When Al4NiCuRh6 (#139) (-2.25% (100) biaxial strain) is calculated with PET-OMat-S (machine-learned potential), the total energy per atom referenced to zero strain is 16.88 meV/atom and the mean in-plane normal stress in the tension-positive convention is -9.487 GPa.
We ran rVV10 on GaIn3Te2Se2 (#160) ([1-100]–[11-20] shear strain: +1.5%) and found that its total energy per atom referenced to zero strain is 0.422 meV/atom and its shearing stress (τ) is 0.278 GPa.